Calculated properties

Within DFT-HSE06, a near-interface oxygen vacancy in the Al2O3/Ga-terminated GaAs(001) stack (0.1 Å into the amorphous Al2O3 from interface 1, the upper cation-terminated (001) face of GaAs against Al2O3) (remark: one site in one model; one charge is only metastable; includes a wider rearrangement of the stack; a lower structure may be missing; this method missed its lab check) is found to have a transition level above valence band of GaAs (+2/0) of 1.29 eV.